First-principles data

[HSE06 ΔSCF on r2SCAN geometries] low-density a-InGaZnO₄ model with ρ = 5.24 g·cm⁻³, In atom (neighbours O at 2.08, 2.09, 2.12 and 2.23 Å; H at 1.84 Å; nearest metal Zn at 2.92 Å; 1.84 Å from the defect) at interstitial H (charge -1; as H on metal; nearest metals In at 1.8 Å, In at 1.9 Å, Zn at 2.8 Å, Zn at 3.0 Å and Zn at 3.3 Å) (remark: not checked against measurements; a learned potential made the glass; usually not the lowest form at this charge; includes a lasting rearrangement of the glass; without the cell's charged background, about 0.2 eV higher per unit of positive charge): In 3d core-level shift (CLS) from the mean In binding energy in the pristine film = -0.59 eV